- AlGa3P2As2(0 1 0) slab (space group Cm, no. 8), film 9.8 angstroms in thickness: DFT-r2SCAN (remark: doubtful: it includes the strain energy of another functional's geometry) surface energy γ 0.84 J m⁻²
- gallium arsenide (GaAs), (1 1 0)-oriented surface, film 8.0 angstroms in thickness: vdW-DF-C09 surface energy γ 0.80 J m⁻²; vs experiment: surface energy = 0.73 J/m² (single crystal, (110) face, indentation bend fracture)
- MoHfSi(0 1 0) slab (space group Pnma, no. 62), film 5.2 angstroms in thickness: DFT-PBEsol surface energy γ 2.89 J m⁻²
- potassium phosphide (K3P) (space group P63/mmc, no. 194), (0001)-oriented surface, film 10.1 angstroms in thickness: revPBE+D3(BJ) (remark: doubtful: it includes the strain energy of another functional's geometry) surface energy γ 0.37 J m⁻²
- ferroelectric lithium niobate(11-20) slab, film 10.1 angstroms in thickness: optB86b-vdW (remark: doubtful: it includes the strain energy of another functional's geometry) surface energy γ 1.26 J m⁻²
- InScN2(10-10) slab (space group R-3m, no. 166), film 5.6 angstroms in thickness: PET-OMat-S (machine-learned potential) surface energy γ 2.22 J m⁻²
- TaScC2(11-20) slab (space group R-3m, no. 166), film 9.5 angstroms in thickness: DFT-PBEsol surface energy γ 3.40 J m⁻²
- tungsten (W), (1 1 0)-oriented surface, film 8.9 angstroms in thickness: WC (remark: doubtful: it includes the strain energy of another functional's geometry) surface energy γ 3.53 J m⁻²; vs experiment: W (Im-3m): mean surface energy = 2.9 J/m²